Simulation summary

Within DFT-PBEsol, MgHgSeTe (space group Pmm2, No. 25) is found to have a theoretical Eg (direct) of 0.421 eV. LiH (space group Fm-3m) (-2% uniaxial strain along [111]) was studied in GW (G0W0@PBEsol), where its theoretical Eg (direct) equals 4.706 eV. Within DFT-PBEsol, Cd2Mg2S3Se (space group Cm, No. 8) is found to have a theoretical Eg (direct) of 1.764 eV. Cd3H4O5 (space group P-3m1, No. 164) was studied in r2SCAN+D4, where its theoretical Eg (direct) equals 1.430 eV. Measurements on AlP (F-43m) find a smallest direct gap of 3.62 eV. cubic aluminum phosphide was studied in DFT (LDA), where its theoretical Eg (direct) equals 2.863 eV. Within HSE06@PBE, a sheet of GeBrI is found to have a theoretical Eg (direct) of 3.512 eV. Within DFT-HSE06, CdHgSe2 (space group P-4m2, No. 115) is found to have a theoretical Eg (direct) of 0.684 eV. Within PBE0@PBE, cesium hexafluorobromate (space group R-3, No. 148) is found to have a theoretical Eg (direct) of 6.140 eV. Within B3LYP, In3PSb2 (space group I-4m2, No. 119) (+1.5% isotropic strain within the (001) plane) is found to have a theoretical Eg (direct) of 0.486 eV. Within DFT-HSE06, Y2OTe2 (space group P-6m2, No. 187) (uniaxially strained by -2% along [0001]) is found to have a theoretical Eg (direct) of 1.937 eV. silicon dicarbide (space group P-3m1, No. 164) (-1% isotropic strain within the (0001) plane) was studied in PBEsol0, where its theoretical Eg (direct) equals 3.526 eV. Within HSE03, an ultrathin sheet of Mo2SeS3 is found to have a theoretical Eg (direct) of 2.172 eV.